- CuGa$_{4}$AlO$_{8}$ [F-43m, cubic], Al$_\text{Ga}^{0}$ defect, 28-atom host supercell: HSEsol DOS within ~0.4 eV of E$_{F}$ 0.021 states/eV per atom
- Ti$_{2}$Pt$_{9}$In [P4/mmm, tetragonal], V$_\text{Pt}^{0}$ defect (site 4 of 4), 24-atom host supercell: r²SCAN DOS within ~0.4 eV of E$_{F}$ 0.410 states/eV per atom
- Ag$_{5}$Bi$_{2}$O$_{6}$ [P-31m, trigonal], Mn$_\text{Ag}$ defect (3-fold site), sublattice concentration 1/15: GGA-PBEsol DOS within ~0.4 eV of E$_{F}$ 0.150 states/eV per atom, spin polarization near the Fermi level -10.91 %, net spin magnetic moment per cell 2.992 Bohr magnetons
- Nb2WMoSi8 [Cmm2], neutral Nb vacancy (site 1 of 2), 36-atom cell: BEEF-vdW DOS within ~0.4 eV of E$_{F}$ 0.321 states/eV per atom
- RhPt$_{5}$In$_{2}$ [Pbam, orthorhombic]: WC DOS within ~0.4 eV of E$_{F}$ 0.804 states/eV per atom
- WPtCu [P4/nmm, tetragonal], H$_\text{i}^{0}$ defect, 54-atom host supercell: GGA-PBEsol DOS within ~0.4 eV of E$_{F}$ 0.374 states/eV per atom
- La$_{2}$Rh$_{2}$Au [P2/m, monoclinic]: GGA-PBEsol DOS within ~0.4 eV of E$_{F}$ 0.631 states/eV per atom, arithmetic mean of the Voigt and Reuss shear moduli 23.63 GPa, VRH-averaged elastic modulus E 65.23 GPa, isotropic Poisson ratio (VRH) 0.380, polycrystalline P-wave velocity 3.462 km s⁻¹, speed of sound (shear waves, polycrystal) 1.522 km s⁻¹
- YZnGa2 [P4/mmm], La substituting for Y, 1 in 8: vdW-DF3-opt2 DOS within ~0.4 eV of E$_{F}$ 0.397 states/eV per atom